DFT results

When Fe₅Ge₇ in #107 is calculated with PBEsol, the net moment is 0.42 μB per atom.

We ran PET-MAD-S 1.6+D3(BJ) (machine-learned potential) on GeO₈SrV₂ in #147 and found that its volume is 13.3 Å³ per atom.

We ran PBEsol on Ag₅Pt₃ in #166 and found that its elastic constant C44 is 36.70 GPa, its Poisson's ratio (Hill average) is 0.367, its longitudinal speed of sound in a polycrystal is 4.075 km/s, its transverse speed of sound in a polycrystal is 1.871 km/s and its elastic Debye temperature is 250.0 K.

When PdPtSi₂ in #99 is calculated with PBEsol, the bulk modulus is 188 GPa.

We ran PBEsol on AgAlY in #44 and found that its theoretical band gap is 0.00 eV.

When C₂HfN₂Nb₂Ta in #12 is calculated with r2SCAN, the density is 11.04 g/cm³, the mean distance to the nearest neighbour is 2.214 Å, the lattice constant a is 10.52 Å, the lattice constant b is 3.157 Å, the lattice constant c is 11.00 Å and the β of the conventional cell is 100.4 °.

We ran r2SCAN on MgNi₇ in #225 (biaxially strained by +1% in the (001) plane) and found that its density of states within about 0.2 eV of the Fermi level is 0.975 states/eV per atom, its spin polarisation near the Fermi level is -66.69 % and its largest spin moment on one atom is 0.758 μB.

When HNaTe in #129 is calculated with HSE06+BSE, the median energy of the optical transitions is 5.100 eV.

We ran PBEsol on Al₂As₅Ga₅Sb₂ in #160 and found that its energy of formation is -0.25 eV per atom.

We ran PBEsol on Hf₃MnSc₃SeTe in #174 (FM) and found that its theoretical band gap is 0.00 eV.

We ran PBEsol on ordered Sn₀.₇₅Ge₀.₂₅O₂ in #47 ((010) biaxial strain, ε∥ = +1%, ε⊥ = 0) and found that its theoretical smallest direct gap is 0.495 eV.

We ran PBEsol on Al₂Mg₃O₆ in #160 and found that its energy of formation is -2.78 eV per atom.

We ran PBEsol on Rh2Pt4In7Sn in Pm (+1.6% uniaxial strain along [100]) and found that its volume is 20.5 Å³ per atom.

When Nb₁₁V in #65 is calculated with PBEsol, the density of states within about 0.4 eV of the Fermi level is 1.413 states/eV per atom.

When Sn2PtSe6 in P-3m1 is calculated with r2SCAN (remark: doubtful: it includes the strain energy of another functional's geometry), the energy of formation is -0.44 eV per atom.

When HfZrSi2 in P4/mmm (+2% uniaxial strain along [100]) is calculated with WC, the density of states within about 0.2 eV of the Fermi level is 0.251 states/eV per atom and the mean Fermi velocity is 3.753 10⁵ m/s.

When Pb2CaB6O12 in R-3 (-0.75% biaxial strain in the (0001) plane) is calculated with MS-PBEl, the hole mass (harmonic mean over directions) is 1.526 m_e.

When Co (phase not stated) is measured, the band gap is 0 eV (a metal, no gap). When Co in I4/mmm is calculated with PBEsol, the theoretical band gap is 0.00 eV.

When PbSrAsSbO6 in F-43m is calculated with PBEsol, the volume is 13.3 Å³ per atom.

When SnZn₃ in #221 is calculated with r2SCAN, the lowest optical phonon at the zone centre (negative if imaginary) is 17.53 cm⁻¹.

When Al₂BiLaO₆ in #164 is calculated with evGW0@r2SCAN, the theoretical smallest direct gap is 4.113 eV and the median energy of the optical transitions is 9.716 eV.

We ran HSE06+D3 on Cl₂FLa in #160 (+1% uniaxial deformation along [1-100]) and found that its volume is 24.6 Å³ per atom.

We ran LDA on Mn4Co3Pt in P4/mmm and found that its net moment is 2.04 μB per atom.

We ran WC on Co₃Ge₄RuY₂ in #115 (remark: doubtful) and found that its density of states within about 0.2 eV of the Fermi level is 0.539 states/eV per atom.

When In4Al2N3As3 in P3m1 is calculated with PBEsol, the reflectance at 589 nm is 28.76 %, the refractive index at 589 nm is 3.253, the extinction coefficient at 589 nm is 0.420, the refractive index at 193 nm is 1.523 and the extinction coefficient at 193 nm is 2.264.

We ran PET-OMAD-S (machine-learned potential) on Cu₂SSc₂Se₂Te in #1 and found that its bulk modulus is 67 GPa.

When CoHf₆S₂ in #189 is calculated with PET-OMat-S (machine-learned potential), the volume is 17.8 Å³ per atom.

When CoIrNi₂Si₈ in #166 (under an applied pressure of 6 GPa) is calculated with PBEsol+DMFT, the largest lasting moment of a d shell in the paramagnet is 0.027 μB, the largest instantaneous moment of a d shell is 1.264 μB and the mass enhancement of the quasiparticles is 1.033.

When 2H-CuO₂Y in #194 (biaxially strained by -4.5% in the (0001) plane) is calculated with HSE06, the theoretical smallest direct gap is 4.089 eV, the median energy of the optical transitions is 9.203 eV, the energy relative to the unstrained cell is 44.76 meV/atom and the mean in-plane stress, positive in tension is -10.69 GPa.

We ran r2SCAN on SrO4 in C2/c (remark: doubtful: it includes the strain energy of another functional's geometry) and found that its energy of formation is -1.08 eV per atom.

When BGa₄In₃Sb₈ in #156 is calculated with PET-OMAD-S (machine-learned potential), the bulk modulus is 48 GPa.

We ran HSEsol on C₂₈H₂₄N₂O₄S₄ in #2 (under an applied pressure of 2 GPa) and found that its theoretical band gap is 1.46 eV.